[r²SCAN+rVV10] HfBr4(ads) on a-SiO2, OH site density 4.1 /nm², molecular adsorption, coverage 0.69 nm⁻² (remark: distant slab atoms move, so it may depend on the cell's size; one small patch, and a learned potential made the glass; the surface is metastable, as it has a lower form): closest bonding distance of adsorbate Hf to surface O = 2.32 Å, closest H···Br hydrogen-bonding contact, surface O-H as donor = 2.45 Å, largest adsorption-induced change in Br-Hf bond length = 0.158 Å
[r²SCAN+rVV10] Hf(OMe)4 adsorbed on bare monoclinic WO3(001), molecular adsorption, coverage 0.92 nm⁻² (remark: partly dissociated, with a bond stretched by over 18%): closest bonding distance of adsorbate Hf to surface O = 2.25 Å, closest bonding distance of adsorbate O to surface W = 2.11 Å, largest adsorption-induced change in Hf-O bond length = 0.440 Å, largest adsorption-induced change in C-O bond length = 0.047 Å
[r²SCAN+rVV10] HfCl4 adsorbed on amorphous Al2O3 with 7.2 F per nm², coverage 0.90 per nm², intact (remark: one small patch, and a learned potential made the glass; the surface is metastable, as it has a lower form; at best metastable, as a reacted form is lower in r2SCAN+rVV10): closest bonding distance of adsorbate Hf to surface O = 2.33 Å, closest bonding distance of adsorbate Hf to surface F = 2.20 Å, largest adsorption-induced change in Hf-Cl bond length = 0.147 Å
[vdW-DF2] HfCp(NMe2)3 adsorbed on W(110), with half a layer of O in threefold hollows (2×1), molecular adsorption, coverage 0.88 nm⁻² (remark: at best metastable, as a reacted form is lower in r2SCAN+rVV10): closest bonding distance of adsorbate Hf to surface O = 2.31 Å
[vdW-DF2] HfBr4 adsorbed on Mo(110)-(2×1)-O with 0.5 ML O in threefold hollows, molecular adsorption, coverage 0.89 nm⁻² (remark: partly dissociated, with a bond stretched by over 18%): closest bonding distance of adsorbate Hf to surface O = 2.09 Å
[rev-vdW-DF2] HfBr4 adsorbed on TiN(111), with a full layer of O in the places of the next N, and H on one O in three, coverage 1.08 per nm², intact (remark: an idealized termination): closest bonding distance of adsorbate Hf to surface O = 2.03 Å
[rev-vdW-DF2] HfI4 adsorbed on Ru(0001), with a quarter layer of O in hcp hollows (2×2), coverage 0.99 per nm², intact (remark: partly dissociated, with a bond stretched by over 18%; a bond of the surface opens): closest bonding distance of adsorbate Hf to surface O = 1.93 Å
[r²SCAN+rVV10] Hf(NMe2)4 adsorbed on bare wurtzite ZnO(10-10), molecular adsorption, coverage 0.54 nm⁻²: closest bonding distance of adsorbate Hf to surface O = 2.17 Å, closest bonding distance of adsorbate N to surface Zn = 2.02 Å, largest adsorption-induced change in Hf-N bond length = 0.340 Å, largest adsorption-induced change in C-N bond length = 0.037 Å, largest adsorption-induced change in C-H bond length = -0.018 Å
[vdW-DF2] HfI4 on the bare RuO2(110) surface, molecular adsorption, coverage 0.85 nm⁻² (remark: at best metastable, as a reacted form is lower in r2SCAN+rVV10): closest bonding distance of adsorbate Hf to surface O = 2.08 Å
[r²SCAN+rVV10] Hf(OMe)4 adsorbed on hydroxylated monoclinic HfO2(-111), with 2.3 terminal OH and 2.3 bridging OH per nm², molecular adsorption, coverage 0.76 nm⁻² (remark: a bond of the surface opens): closest bonding distance of adsorbate Hf to surface O = 2.06 Å, closest bonding distance of adsorbate O to surface Hf = 2.12 Å, shortest O-H···O hydrogen bond length, from surface H to acceptor O = 1.68 Å, largest adsorption-induced change in Hf-O bond length = 0.256 Å, largest adsorption-induced change in C-O bond length = 0.031 Å